Computed values

[HSE06 hybrid DFT] ZnCd2Te2Se (P3m1): theoretical bandgap energy = 1.33 eV
[r2SCAN meta-GGA] Fe8Co2Ge (C2/m): enthalpy of formation = -0.10 eV atom⁻¹
[r2SCAN meta-GGA] AlCuGeS4 (I-4): net spin moment = 0.00 Bohr magnetons per atom
[HSEsol] SnCdTeO6 (P312) (remark: without LO-TO splitting): highest-frequency Γ mode without LO–TO splitting = 721 cm^-1
[r2SCAN meta-GGA] In3Ni2Sc3 (P-62m): rigidity modulus = 47 GPa, E = 121 GPa
[HSE06 hybrid DFT] Er2GeO5 (P21/c) (remark: 4f levels left out): theoretical bandgap energy = 5.60 eV
[GGA-PBEsol] ScZr2N3 (Immm): electrical resistivity of a square nanowire 8 nm wide at 300 K = 18.3 uOhm cm
[r2SCAN meta-GGA] NbVW2 (Immm): density = 13.53 g cm⁻³, energy above the convex hull of competing phases = 45 meV per atom, cohesive energy = 6.80 eV atom⁻¹, total density of states (TDOS) at EF = 0.79 per eV per atom
[r2SCAN meta-GGA] eta2-AlCu(31-3) surface (C2/m): electron work function = 4.66 eV
[Meep, on r2SCAN] InAu6Li2 (P42/mnm): 365 nm extinction ratio as a wire-grid polarizer = 18.6 dB, wire grid polarizer transmission (365 nm) = 63 %
[r2SCAN meta-GGA] Pr2O2Se (P-3m1): density = 6.47 g cm⁻³, energy above the convex hull of competing phases = -120 meV per atom [expt.: density 6.65 g/cm³ (hexagonal)]
[r2SCAN meta-GGA] CaFeOSe (Pnma): κ-weighted median phonon MFP (r2SCAN, BTE, 300 K) = 40.3 nm, four-phonon contribution to the total scattering rate of heat-carrying phonons at 300 K (BTE, r2SCAN) = 9.9 %
[r2SCAN, Reuss's bound at 300 K] B2 MoTa: r2SCAN-calculated K_Reuss at 300 K = 233.8 GPa
[r2SCAN meta-GGA] ZrSiS (P4/nmm): photon-energy span of the hyperbolic band = 0.34 eV, chroma in the L*a*b* color space = 3, lightness L* = 73, color coordinate a* = -1, color coordinate b* = 2, minimum plasma energy over polarizations = 1.07 eV
[Boltzmann equation in the hybrid HSE06, with Al's mass set to 114.8] ZnAlSbTe (R3m), temperature: 300, grain: 20, mass of: Al, mass: 114.8: average κL at 300 K (HSE06 BTE, one element's mass modified) = 15.07 W/m-K, lattice thermal conductivity along the most conductive direction at 300 K from the Boltzmann transport equation (HSE06, atomic mass of one element changed) = 15.18 W/m-K, phonon thermal conductivity κph in the lowest-κ direction at 300 K, from the Boltzmann equation with the HSE06 hybrid functional and a modified mass for one element = 14.84 W/m-K, κph along the most conductive direction divided by κph along the least conductive at 300 K (Peierls–Boltzmann equation, HSE06, one element's mass artificially changed) = 1.02, directionally averaged lattice thermal conductivity of the isotopically pure crystal at 300 K from the Boltzmann transport equation using HSE06, with an altered atomic mass for one element = 15.43 W/m-K, HSE06-BTE average phonon linewidth normalized by frequency at 300 K with mass substitution on one element = 0.74 %
[r2SCAN meta-GGA] Mg2SnSiP4 (I-4): K0 = 70 GPa
[r2SCAN meta-GGA] Mg3In (R-3m): density = 3.51 g cm⁻³, energy above the convex hull of competing phases = -9 meV per atom, cohesive energy = 2.00 eV atom⁻¹, total density of states (TDOS) at EF = 0.40 per eV per atom
[r2SCAN meta-GGA] ZnCa3O (Imma): mean atomic volume = 22.1 Å^3/atom
[HSE06 hybrid DFT] LaGaSe2 (Pm): mean atomic volume = 24.7 Å^3/atom
[r2SCAN meta-GGA] GaAg2NaF6 (P21/c): low-frequency dielectric constant = 7.6
[MPB, on r2SCAN with the gap of HSE06] trirutile-type Ta2MgO6: minimum pitch between two waveguides at 633 nm = 947 nm
[r2SCAN meta-GGA] Ba3BO3As (P63/mmc): enthalpy of formation = -2.54 eV atom⁻¹
[r2SCAN+U] Mo3Ba2O10 (C2/m): maximum local magnetic moment = 0.51 Bohr magnetons, net magnetization = 0.00 T, ferromagnetic stabilization energy relative to the lowest competing magnetic order = -58 meV per magnetic atom
[r2SCAN meta-GGA] Co2Mn3O8 (Pmn21), (101) surface (remark: may be polar): surface energy γ = 1.31 J m⁻²